Simulation summary

* reaction Ir(MeCp)(chd)* → Ir(chd)* + (MeCp)* on Ir(211) precovered with 7.7 CO per nm², 1.82 nm² cell, chd: 1,3-cyclohexadiene: optB88-vdW//rev-vdW-DF2 (remark: the same calculation in rev-vdW-DF2 missed its lab check on clean surfaces' barriers; an adsorbate's ring lies on the surface, and has nearly left its metal) activation energy (E$_a$) relative to the adsorbed reactant state 0.17 eV
* non-crystalline In–Ga–Zn oxide with [In]:[Ga]:[Zn] = 5:1:3, O atom (neighbours Zn at 1.92 Å (which has 3 O), In at 2.08 Å (5 O), In at 2.15 Å (5 O), In at 2.57 Å (5 O); 2.55 Å from the defect) at an O vacancy holding one H (charge -1; as H on metal; the missing O was bonded to 4 In; nearest metals In at 1.7 Å, In at 1.8 Å, In at 2.2 Å, In at 2.4 Å and Zn at 3.2 Å): LAK ΔSCF on r2SCAN geometries (remark: not checked against measurements; a learned potential made the glass; it may ionize in a larger cell; metals trap two of the electrons, and in HSE06 such forms are almost never as stable as charge +1; without the cell's charged background, about 0.2 eV higher per unit of positive charge) O 1s core-level binding energy shift relative to the O average in the defect-free film -0.67 eV
* near-interface Si vacancy at nitrided SiO$_2$ on the polar faces of 4H-SiC, 3.2 Å into the 4H-SiC from interface 1, the Si face, (0001), of 4H-SiC against nitrided SiO2, at a site bonded to 4 C, Fermi level at the VBM of 4H-SiC, against Si: HISS (remark: one site in one model; the defect moves or rebonds away from this site; its rebonding leaves an atom further out short of a bond; not checked against measurements) E$_{form}$(q = +2) 4.04 eV, E$_{form}$(q = +1) 5.20 eV
* clean Mo(110) surface, band of the symmetric Mo-C stretch of CH3 bonded to three Mo (one mode per cell) at the reacting site after the step NMe2* → NMe* + CH3* (earlier: NMe2 is adsorbed alone), lateral cell size 1.1 nm²: rev-vdW-DF2 (remark: such values missed their lab check in r2SCAN+rVV10; the product may have lower forms) harmonic normal-mode frequency 393 cm-1
* clean Rh(111) surface, band of the up-and-down vibration of H bonded to three Rh (2 modes per cell) at the reacting site after the step H2 → H* + H* (H2 dissociates at a bond to H), lateral cell size 1.0 nm²: rev-vdW-DF2 (remark: such values missed their lab check in r2SCAN+rVV10; the product may have lower forms) harmonic band position averaged over modes with intensities as weights 1113 cm-1
* non-crystalline In–Ga–Zn oxide with [In]:[Ga]:[Zn] = 3:1:2, O atom (bonded to 3 In and 1 Ga; 2.87 Å from the defect) at interstitial H (charge -1; as a hydroxyl; nearest metals Ga at 2.4 Å, Ga at 2.5 Å, In at 2.6 Å, In at 2.7 Å and Zn at 3.2 Å): r2SCAN meta-GGA (remark: such values missed their lab check; a learned potential made the glass; it may ionize in a larger cell; metals trap two of the electrons, and in HSE06 such forms are almost never as stable as charge +1) oxygen-17 quadrupolar coupling C_Q -1.14 MHz, η$_Q$ 0.45
* 4H-SiC (P63mc), Ga on Si's site next to a vacancy of Si, on the hexagonal site of Si and the quasi-cubic site of Si, net spin 3 μB at charge -2 and 2 μB at charge -3: DD-r2SCAN (remark: the spin is unsure; the pair isn't bound at some charges) mass-weighted atomic displacement between the relaxed -2 and -3 charge states 0.72 amu^½ Å, maximum atomic displacement between charge states -2 and -3 0.06 angstrom
* amorphous SiO$_2$ surface carrying 4.1 × 10¹⁴ OH/cm², band of the antisymmetric Si-O stretch of O bonded to C and Si (mixed with the O-C stretch of CH3 bonded to O; one mode per cell) at the reacting site after the step O-H* + Si(nPr)(OMe)3 → O-Si(OMe)3* + C3H8, lateral cell size 1.5 nm²: r2SCAN+rVV10 (remark: such values missed their lab check in r2SCAN+rVV10; one small patch, and a learned potential made the glass; the product may have lower forms) harmonic normal-mode frequency 870 cm-1, harmonic vibrational frequency upon H-to-D isotopic substitution 826 cm-1
* the intermediate in the aqueous cleavage of the Si-N bond of Si(NHSiH3)2(NH2)-NH2 (a cluster model of silicon nitride) by HF with HCl, 3 further explicit waters, etchant at 1 mol/L, its parts already together, associative path; at this point: adduct: ωB97M-V/SMD//B3LYP-D4 Si-N Wiberg bond order (bond to the leaving group) 0.46, central Si atomic charge (IAO) 1.78 e, IAO charge q(N) of the leaving atom -0.77 e, Si-F WBO (newly formed bond) 0.47
* dissociation of adsorbed Si$_2$H$_6$ into adsorbed SiH$_3$SiH$_2$ and H on Br-covered, Si-terminated tetragonal MoSi$_2$(112) (6.5 Br nm⁻²), simulation cell of 1.24 nm² in the surface plane: rev-vdW-DF2 (remark: not checked against measurements; the surface itself rearranges; the layer rearranges into a higher form than its reference, and a lower one may exist; the layer has a lower arrangement that the search missed) ΔE$_r$ (each adsorbed species calculated separately) -0.05 eV
* Au (Fm-3m, cubic), B interstitial, energetically preferred site, B with 6 neighboring Au: r2SCAN meta-GGA QTAIM atomic charge q(B) 0.44 e, V$_{Bader}$(B) 5.9 Å^3
* gas-phase reaction MoH2Cp2 + Si(OOH)(OSiH3)3 → MoH(OOSi(OSiH3)3)Cp2 + H2, second reactant: a molecular model of a hydroperoxide; surface modeled: silica: ωB97X-D3(BJ) Mo-O bond length in the first product (bond formed by the reaction) 2.03 angstrom, Mayer bond order of the new Mo-O bond in the first product 0.63, partial atomic charge (Hirshfeld) on Mo in product 1 0.48 e, length of the hydrogen–hydrogen bond formed in the second reaction product 0.76 angstrom, MBO of the newly formed H–H bond in the second product 1.00
* cubic GaAs, Sn substitutional on As, charge 0, spin 1/2, about C1 symmetry, nucleus: Ga with 3 As at 2.43 to 2.45 Å and 1 Sn at 2.65 Å, 2.65 Å from the atom with the most spin: PBEsol on HSE06 geometries (remark: probably depends on the cell's size; sensitive to the k-mesh) Voronoi atomic spin population ρ 0.087 electrons
* dissociation of adsorbed Al(CH$_3$)$_2$Cl into adsorbed Al(CH$_3$)$_2$ and Cl on CH$_3$-precovered Al/Co-terminated CoAl(110) (6.6 CH$_3$/nm²), simulation cell of 0.91 nm² in the surface plane: r2SCAN+rVV10//rev-vdW-DF2 (remark: the same calculation in rev-vdW-DF2 missed its lab check on clean surfaces' barriers; the barrier may be too high, as the path starts above the reactants' lowest state; the saddle has no imaginary mode on a rigid slab; the layer rearranges into a higher form than its reference, and a lower one may exist; the slab's lower magnetic state isn't used; the clean surface's value is doubtful) change in transition-state energy from the clean surface, with both energies relative to the gas 1.80 eV
* dissociation of adsorbed CHCHN into adsorbed C$_2$H$_2$ and N on the Co/Si-terminated CoSi$_2$(110) surface: rev-vdW-DF2 (remark: this method missed its lab check) activation energy (E$_a$) relative to the adsorbed reactant state 1.45 eV
* Ta$_2$C (P-3m1, trigonal), vacancy-mediated migration of Li, substituting for Ta, as a complex with a vacant Ta site: r2SCAN meta-GGA Li magnetic moment in the lowest-energy configuration 0 μB, defect relaxation volume in the ground state -2.4 Å^3, closest Li-C contact in the lowest-energy structure 2.15 angstrom